Simulation summary

MgAu(100) on top of trigonal GeO2(10-11) | r2SCAN+rVV10 (remark: this method failed a lab check: work of separation) | work of separation per unit area: 2.23 J m-2
P3221 SiO2(01-11) on P3121 AlAsO4(01-12) | r2SCAN+rVV10 | work of separation per unit area: 2.04 J m-2 | interfacial dipole energy: 0.09 eV
SiO2(100) (I-42d) on top of GaSb(110) | r2SCAN+rVV10 | work of separation per unit area: 0.51 J m-2 | interfacial dipole energy: 0.73 eV
TmMg(110) on top of AuSn(0001) | r2SCAN+rVV10 | work of separation per unit area: 2.69 J m-2
TaP(001) on top of ScSe(100) | r2SCAN+rVV10 (remark: the work of separation and contact potential missed their lab checks) | work of separation per unit area: 1.39 J m-2 | work function of TaP minus that of ScSe: 1.49 eV
Li(110) on LaScO3(010) (orthorhombic perovskite structure) | r2SCAN+rVV10 (remark: this method failed a lab check: a work of adhesion's change between two substrates) | interface separation energy: 1.45 J m-2 | adhesion work (no more than twice the surface energy of the metal): 1.10 J m-2 | contact angle (CA): 0 °
Ag(001)/SiO2(111) (α-cristobalite structure) interface | r2SCAN+rVV10 (remark: this method failed a lab check: a work of adhesion's change between two substrates) | interface separation energy: 0.28 J m-2 | adhesion work (no more than twice the surface energy of the metal): 0.28 J m-2 | contact angle (CA): 142 °; vs experimental value: Ag on SiO2: work of adhesion 0.174 J/m² (1373 K, liquid metal, in He-5%H2, sessile drop)
Si(111) on top of AgScSe2(10-10) | r2SCAN+rVV10 | work of separation per unit area: 1.91 J m-2 | interfacial dipole energy: -0.13 eV
CuInS2(110) on top of YF3(010) | r2SCAN+rVV10 | work of separation per unit area: 0.41 J m-2 | interfacial dipole energy: 0.54 eV
TaP(001) on top of GeSe(100) | r2SCAN+rVV10 (remark: this method failed a lab check: work of separation) | work of separation per unit area: 0.97 J m-2
NbP(001) on top of Cu3NbS4(100) | r2SCAN+rVV10 (remark: this method failed a lab check: work of separation) | work of separation per unit area: 0.66 J m-2
LaPd3(111) on top of B(10-11) | r2SCAN+rVV10 (remark: this method failed a lab check: work of separation) | work of separation per unit area: 2.69 J m-2
InBO3(10-14) on top of SiO2(001) (P41212) | r2SCAN+rVV10 | work of separation per unit area: 1.19 J m-2
Cu3VSe4(110) on top of Y2O3(110) | r2SCAN+rVV10 | work of separation per unit area: 0.88 J m-2 | interfacial dipole energy: 3.00 eV
TiGa3(001) on top of InP(100) | r2SCAN+rVV10 (remark: this method failed a lab check: work of separation) | work of separation per unit area: 2.15 J m-2
Fm-3m Ni(110) on Pn-3m Cu2O(110) | r2SCAN+rVV10 (remark: this method failed a lab check: work of separation) | work of separation per unit area: 2.69 J m-2
Pt2Ge3(100) on top of PtTe2(0001) | r2SCAN+rVV10 (remark: the work of separation and contact potential missed their lab checks) | work of separation per unit area: 1.00 J m-2 | work function of Pt2Ge3 minus that of PtTe2: 0.14 eV
δ-NbN(100) on top of In2O3(100) | r2SCAN+rVV10 (remark: this method failed a lab check: work of separation) | work of separation per unit area: 1.54 J m-2
P-62m TaN(10-10) on P63mc BeO(10-10) | r2SCAN+rVV10 (remark: this method failed a lab check: work of separation) | work of separation per unit area: 1.22 J m-2
NbAs(001) on top of MgAg(100) | r2SCAN+rVV10 (remark: the work of separation and contact potential missed their lab checks) | work of separation per unit area: 1.27 J m-2 | work function of NbAs minus that of MgAg: 0.24 eV
NdTe(100) on top of SiO2(001) (P41212) | r2SCAN+rVV10 (remark: this method failed a lab check: work of separation) | work of separation per unit area: 0.50 J m-2
I-42d MgGeP2(001) on F-43m AlAs(100), fit 2 | r2SCAN+rVV10 | work of separation per unit interface area: 2.42 J m-2
Cu(111)/AlPO4(10−12) (berlinite structure) interface | r2SCAN+rVV10 (remark: this method failed a lab check: a work of adhesion's change between two substrates) | interface separation energy: 0.63 J m-2 | adhesion work (no more than twice the surface energy of the metal): 0.63 J m-2 | contact angle (CA): 131 °
I41md NbAs(001) on Pm-3m YPd3(110) | r2SCAN+rVV10 (remark: the work of separation and contact potential missed their lab checks) | work of separation per unit area: 2.32 J m-2 | work function of NbAs minus that of YPd3: -0.01 eV